LiScTi2O6 [No. 26], Zn_Li defect, site fraction 1/4
functional: r2SCAN
energy of substitution: 2.82 eV

Sr3ZnPtO6 [No. 167], Cd_Zn defect, site fraction 1/4
functional: MACE-MPA-0 (machine-learned potential)
energy of substitution: 0.66 eV